Calculated properties

We ran HSE06 on the point defect Mo_Hf in baddeleyite-type HfO2 (charge +1, spin 1/2, about C1 symmetry, nucleus: Hf with 7 O at 2.04 to 2.28 Å, 3.4 Å from the atom with the most spin) (remark: hardly checked against measurements for such a metal; the isotropic part lacks core polarization) and found that its isotropic component of the ¹⁷⁷Hf hyperfine tensor is 6.39 MHz and its axial hyperfine constant b of hafnium-177 with A∥ = a + 2b is 0.62 MHz.